Calculated properties

InAlAsBi (R3m); SevenNet-l3i5 (machine-learned potential) (remark: without LO-TO splitting); highest optical phonon frequency at Γ: 286 cm^-1